First-principles data

At the a collision-limit estimate on r2SCAN-D4//PBE0-D3(BJ) level, the gas-phase reaction Ti(MeCp)(NH2)3 → Ti(MeCp)(NH2)2 + NH2 (remark: not checked against measurements) shows an upper-limit estimate of log10(k∞ / s⁻¹) at T = 200 °C of -16.7, an upper-limit estimate of log10(k∞ / s⁻¹) at T = 300 °C of -10.6 and an upper-limit estimate of log10(k∞ / s⁻¹) at T = 400 °C of -6.4.
According to a collision-limit estimate on PBE0-D3(BJ), the gas-phase reaction TeCl(NHtBu) → TeCl + NHtBu (remark: not checked against measurements; spin-orbit coupling is treated only roughly) has an upper-limit estimate of log10(k∞ / s⁻¹) at T = 200 °C of -5.4, an upper-limit estimate of log10(k∞ / s⁻¹) at T = 300 °C of -1.2 and an upper-limit estimate of log10(k∞ / s⁻¹) at T = 400 °C of 1.8.
According to a collision-limit estimate on r2SCAN-D4//PBE0-D3(BJ), the gas-phase reaction GeMe3(vinyl) → GeMe3 + vinyl (remark: not checked against measurements) has an upper-limit estimate of log10(k∞ / s⁻¹) at T = 200 °C of -18.5, an upper-limit estimate of log10(k∞ / s⁻¹) at T = 300 °C of -12.0 and an upper-limit estimate of log10(k∞ / s⁻¹) at T = 400 °C of -7.4.
According to a collision-limit estimate on PBE0-D3(BJ), the gas-phase reaction Te(iPr)2 → Te(iPr) + iPr (remark: not checked against measurements) has an upper-limit estimate of log10(k∞ / s⁻¹) at T = 200 °C of -1.4, an upper-limit estimate of log10(k∞ / s⁻¹) at T = 300 °C of 2.4 and an upper-limit estimate of log10(k∞ / s⁻¹) at T = 400 °C of 5.1.
At the a collision-limit estimate on r2SCAN-D4//PBE0-D3(BJ) level, the gas-phase reaction TaOCl3 → TaOCl2 + Cl (remark: not checked against measurements) shows an upper-limit estimate of log10(k∞ / s⁻¹) at T = 200 °C of -35.2, an upper-limit estimate of log10(k∞ / s⁻¹) at T = 300 °C of -26.1 and an upper-limit estimate of log10(k∞ / s⁻¹) at T = 400 °C of -19.7.
At the a collision-limit estimate on ωB97M(2)//PBE0-D3(BJ) level, the gas-phase reaction NbCl4Br → NbCl4 + Br (remark: not checked against measurements) shows an upper-limit estimate of log10(k∞ / s⁻¹) at T = 200 °C of -7.2, an upper-limit estimate of log10(k∞ / s⁻¹) at T = 300 °C of -3.1 and an upper-limit estimate of log10(k∞ / s⁻¹) at T = 400 °C of -0.1.
At the a collision-limit estimate on ωB97M-V//PBE0-D3(BJ) level, the gas-phase reaction Ir(CO)3 → Ir(CO)2 + CO (remark: not checked against measurements; spin-orbit coupling is treated only roughly) shows an upper-limit estimate of log10(k∞ / s⁻¹) at T = 200 °C of 4.1, an upper-limit estimate of log10(k∞ / s⁻¹) at T = 300 °C of 6.2 and an upper-limit estimate of log10(k∞ / s⁻¹) at T = 400 °C of 7.8.
According to a collision-limit estimate on r2SCAN-D4//PBE0-D3(BJ), the gas-phase reaction Sn(NH2)2(NMe2)2 → Sn(NH2)2(NMe2) + NMe2 (remark: not checked against measurements) has an upper-limit estimate of log10(k∞ / s⁻¹) at T = 200 °C of -1.2, an upper-limit estimate of log10(k∞ / s⁻¹) at T = 300 °C of 2.5 and an upper-limit estimate of log10(k∞ / s⁻¹) at T = 400 °C of 5.1.